Computed values

## pre-reaction complex of the gas-phase oxidative addition Mo(CO)5 + CH3CH2I → Mo(C2H5)I(CO)5, S = 0
ωB97M-V//ωB97X-D3(BJ) results
remark: not checked against measurements
enthalpy at 298 K relative to the separated reactants: -93.0 kJ/mol

## the gas-phase dissociative electron attachment e⁻ + AcOH → CH3CO + OH⁻, parent molecule: acetic acid
r2SCAN-D4//ωB97X-D3(BJ) results
remark: not checked against measurements
thermochemical threshold energy at 0 K: 2.91 eV

## polar orthorhombic hafnium(IV) oxide (space group Pca2_1, no. 29), substitutional Lu impurity at the Hf site (LuHf), N↑ − N↓ equivalent to 2 μB at q = +1 and 1 μB at q = 0
HISS results
remark: the same atoms are lower as another defect; such values missed their lab check
vertical emission energy if radiative (electron capture at charge +1): 4.67 eV
vertical photoionization energy (hole release from charge +1): 2.30 eV

## CH3 on clean Rh(111), molecular adsorption, coverage 1.01 nm⁻²
rev-vdW-DF2 results
shortest bond from adsorbate C to surface Rh: 2.25 Å

## nickel disilicide (space group Fm-3m, no. 225), self-supporting film (orientation (111), thickness 2.18 nm), 21-atomic-layer slab, both surfaces Si-terminated, unrelaxed spacing of 0.78 Å to the subsurface Ni layer, T = 300 K, transport along [1-21]
RPBE on rescaled r2SCAN geometries results
remark: not checked against measurements
ballistic conductance per width (Fermi level shifted by -0.2 eV): 13.0 G₀/nm
ballistic conductance per width (Fermi level shifted by -0.1 eV): 13.8 G₀/nm
ballistic conductance per width (Fermi level shifted by +0.1 eV): 15.7 G₀/nm
ballistic conductance per width (Fermi level shifted by +0.2 eV): 16.9 G₀/nm

## Hf0.5Zr0.5O2 in the polar orthorhombic phase (space group Pca2_1, No. 29) with uncompensated V_O on 3.12% of O sites, stress-free, single Hf16Zr16O62 special quasirandom structure, lowest-barrier path found without constraints for polarization reversal in 32 formula units
DFT-LDA results
remark: not checked against measurements; a path that begins at a vacancy wasn't tried
switching barrier: 49.8 meV per formula unit

## amorphous In-Zn oxide (In:Zn = 1:3), O atom (bonded to 4 Zn; 3.37 Å from the defect) at interstitial H (charge +1; as a hydroxyl; nearest metals Zn at 2.5 Å, Zn at 2.5 Å, Zn at 2.6 Å, Zn at 2.6 Å and Zn at 2.6 Å)
r2SCAN meta-GGA results
remark: such values missed their lab check; a learned potential made the glass; includes a lasting rearrangement of the glass
quadrupole coupling C_Q of ¹⁷O: 4.41 MHz
field-gradient asymmetry η: 0.26

## AsH3 adsorbed on Ir(111), with a quarter layer of O in fcc hollows (2×2), coverage 0.98 per nm², intact
r2SCAN+rVV10 results
net Bader charge on the adsorbate: 0.42 e
work function change on adsorption: -0.86 eV

## amorphous SiO2 with 4.1 OH/nm², reaction O-[C3H9Si]* + Ru(acac)3 → O-Ru(acac)2* + [C3H9Si]acac (Ru(acac)3 = tris(acetylacetonato)ruthenium) at a full inhibitor layer of (dimethylamino)trimethylsilane (bound by SiMe3(NMe2) + H* → SiC3H9* + C2H7N; 2.8 per nm²), less one molecule per cell,, 10 Pa gas pressure, 1.45 nm² cell
transition-state theory on r2SCAN+rVV10 results
remark: not checked against measurements; a higher saddle may lie on the way; crowded by its periodic images; one patch of a glass that a learned potential made; the slab has a lower form; with estimated vibrations
log10 of the prefactor of the reaction from the adsorbed state in s⁻¹ (250 °C): 10.5
log10 of the rate constant of the reaction from the adsorbed state in s⁻¹ (250 °C): -22.7

## gas-phase dissociative ionization e⁻ + Si(NH2)(NMe2)2 → Si(NH2)(NMe2) + NMe2⁺ + 2 e⁻
B2GP-PLYP-D3(BJ)//ωB97X-D3(BJ) results
remark: not checked against measurements; a ground state's spin is unsure; the ion is taken intact, though it has a lower isomer
thermochemical threshold energy at 0 K: 10.68 eV

## polar orthorhombic (Pca21) HfO2 with Er on 12.5% of the cation sites and compensating vacancies on 3.12% of the O sites, stress-free, one quasi-random Hf28Er4O62 cell, uniform polarization reversal with the polar and spacer layers swapping roles
DFT (PBEsol) results
remark: not checked against measurements
switching barrier: 47.2 meV per formula unit
energy of the reversed state relative to the start, with the dopants left in place: 39.7 meV per formula unit
spontaneous polarization (half the charge switched along c): 43.0 μC/cm²

## gaseous GeMe3(NEtMe), name: (ethylmethylamino)trimethylgermane
ωB97M-V//ωB97X-D3(BJ) results
change in the cation's energy on relaxing from the neutral's geometry: -0.53 eV